We ran r²SCAN on the fluorine-vacancy pair (F(O)–v(O)) in monoclinic HfO2 in No. 14 (O sites with 4 Hf ligands, mean bond length 2.20 Å, and 3 Hf ligands, mean bond length 2.08 Å, net spin moment 0 μB when the charge is -1 and 1 μB when it is -2) (remark: a lower electronic state was found; one charge would lose its carrier to a band; the host also self-traps holes; such energies were too low in their lab check) and found that its vertical emission energy for radiative hole capture at charge state -2 is 4.04 eV.